Q: What does PBEsol on HSE06 geometries give for an O vacancy with added 2 H (charge +2; 1.2 Å into the amorphous Al2O3 from the interface; nearest its centre are H at 1.5 Å, Al at 1.9 Å and O at 2.0 Å) in a stack of a-Al2O3/a-InGaZn4O7 stack (remark: atoms' shifts narrowly missed their lab check; one small model of the interface; includes a wider rearrangement of the stack)?
A: The initial-state Al 2p binding-energy shift caused by the defect (one atom 3.3 Å from the defect's centre) is 0.33 eV, the initial-state O 1s binding-energy shift caused by the defect (one atom 3.5 Å from the defect's centre, the lower in value of 2 sorts there) is 0.59 eV, the initial-state O 1s binding-energy shift caused by the defect (one atom 3.5 Å from the defect's centre, the higher in value of 2 sorts there) is 0.81 eV, the initial-state O 1s binding-energy shift caused by the defect (one atom 4.0 Å from the defect's centre) is 0.79 eV, the initial-state O 1s binding-energy shift caused by the defect (one atom 4.2 Å from the defect's centre) is 0.21 eV and the initial-state Al 2p binding-energy shift caused by the defect (one atom 4.4 Å from the defect's centre) is 0.50 eV.

Q: What does PBEsol on HSE06 geometries give for an O vacancy with added H (charge -1; 1.2 Å into the amorphous Al2O3 from the interface; nearest its centre are H at 0.0 Å, Al at 1.6 Å and Al at 1.7 Å) in a stack of a-Al2O3/a-SiO2 stack (remark: atoms' shifts narrowly missed their lab check; one small model of the interface; atoms move off their sites)?
A: The initial-state Al 2p binding-energy shift caused by the defect (one atom 1.6 Å from the defect's centre) is -0.49 eV, the initial-state Al 2p binding-energy shift caused by the defect (one atom 1.7 Å from the defect's centre) is -0.88 eV, the initial-state O 1s binding-energy shift caused by the defect (one atom 2.2 Å from the defect's centre) is -0.48 eV, the initial-state O 1s binding-energy shift caused by the defect (one atom 2.3 Å from the defect's centre, the lower in value of 2 sorts there) is -0.88 eV, the initial-state O 1s binding-energy shift caused by the defect (one atom 2.3 Å from the defect's centre, the higher in value of 2 sorts there) is -0.76 eV and the initial-state Si 2p binding-energy shift caused by the defect (one atom 2.4 Å from the defect's centre) is -0.48 eV.